Computed values

r2SCAN+U predicts that LiMnBO3 (P-6) (at 300 K) has a κ_L ∥ a (within one 100 nm grain) of 3.9 W m⁻¹ K⁻¹, a b-axis κ_ph within one 100 nm crystallite of 3.9 W m⁻¹ K⁻¹ and a grain-interior phonon thermal conductivity parallel to c at 100 nm grain size of 13 W m⁻¹ K⁻¹.
DFT-r2SCAN predicts that 8H-zinc(II) sulfide (at 300 K) has a κ_L ∥ a (within one 100 nm grain) of 10 W m⁻¹ K⁻¹, a b-axis κ_ph within one 100 nm crystallite of 10 W m⁻¹ K⁻¹ and a grain-interior phonon thermal conductivity parallel to c at 100 nm grain size of 6.7 W m⁻¹ K⁻¹.
DFT-r2SCAN predicts that ErAsSe (Pnma, #62) (at 300 K) (remark: metallic, and in good metals electrons carry most of the heat; the lattice part leaves out scattering by electrons, so may be too high) has a κ_L ∥ a (within one 100 nm grain) of 1.7 W m⁻¹ K⁻¹, a b-axis κ_ph within one 100 nm crystallite of 6.2 W m⁻¹ K⁻¹ and a grain-interior phonon thermal conductivity parallel to c at 100 nm grain size of 5.4 W m⁻¹ K⁻¹.
DFT-r2SCAN gives Zn2PtO4 (Imma, #74) (at 600 K) a κ_L ∥ a (within one 100 nm grain) of 4.4 W m⁻¹ K⁻¹, a b-axis κ_ph within one 100 nm crystallite of 7.8 W m⁻¹ K⁻¹ and a grain-interior phonon thermal conductivity parallel to c at 100 nm grain size of 4.0 W m⁻¹ K⁻¹.
DFT-r2SCAN gives SnAs2O4 (P21/c, #14) (at 300 K) a κ_L ∥ a (within one 100 nm grain) of 0.96 W m⁻¹ K⁻¹, a b-axis κ_ph within one 100 nm crystallite of 0.84 W m⁻¹ K⁻¹ and a grain-interior phonon thermal conductivity parallel to c at 100 nm grain size of 0.81 W m⁻¹ K⁻¹.
DFT-r2SCAN predicts that Ta2Co2GaSb (I-42d, #122) (at 600 K) has a κ_L ∥ a (within one 100 nm grain) of 5.4 W m⁻¹ K⁻¹, a b-axis κ_ph within one 100 nm crystallite of 5.4 W m⁻¹ K⁻¹ and a grain-interior phonon thermal conductivity parallel to c at 100 nm grain size of 4.5 W m⁻¹ K⁻¹.
DFT-r2SCAN predicts that alpha-PbO2-type germanium oxide (at 300 K) has a κ_L ∥ a (within one 100 nm grain) of 15 W m⁻¹ K⁻¹, a b-axis κ_ph within one 100 nm crystallite of 13 W m⁻¹ K⁻¹ and a grain-interior phonon thermal conductivity parallel to c at 100 nm grain size of 18 W m⁻¹ K⁻¹.
r2SCAN+rVV10 predicts that LaCuSe2 (P2/m, #10) (at 300 K) has a κ_L ∥ a (within one 100 nm grain) of 0.99 W m⁻¹ K⁻¹, a b-axis κ_ph within one 100 nm crystallite of 1.7 W m⁻¹ K⁻¹ and a grain-interior phonon thermal conductivity parallel to c at 100 nm grain size of 1.3 W m⁻¹ K⁻¹.
r2SCAN+U predicts that O3-type sodium chromite (at 300 K) has a κ_L ∥ a (within one 100 nm grain) of 23 W m⁻¹ K⁻¹, a b-axis κ_ph within one 100 nm crystallite of 23 W m⁻¹ K⁻¹ and a grain-interior phonon thermal conductivity parallel to c at 100 nm grain size of 6.7 W m⁻¹ K⁻¹.
DFT-r2SCAN gives MgScGaO4 (Imma, #74) (at 300 K) a κ_L ∥ a (within one 100 nm grain) of 12 W m⁻¹ K⁻¹, a b-axis κ_ph within one 100 nm crystallite of 13 W m⁻¹ K⁻¹ and a grain-interior phonon thermal conductivity parallel to c at 100 nm grain size of 11 W m⁻¹ K⁻¹.
DFT-r2SCAN gives yttrium trifluoride (Cmcm, #63) (at 600 K) a κ_L ∥ a (within one 100 nm grain) of 3.0 W m⁻¹ K⁻¹, a b-axis κ_ph within one 100 nm crystallite of 2.4 W m⁻¹ K⁻¹ and a grain-interior phonon thermal conductivity parallel to c at 100 nm grain size of 3.0 W m⁻¹ K⁻¹.
DFT-r2SCAN predicts that AuGeP (C2, #5) (at 300 K) has a κ_L ∥ a (within one 100 nm grain) of 7.2 W m⁻¹ K⁻¹, a b-axis κ_ph within one 100 nm crystallite of 11 W m⁻¹ K⁻¹ and a grain-interior phonon thermal conductivity parallel to c at 100 nm grain size of 12 W m⁻¹ K⁻¹.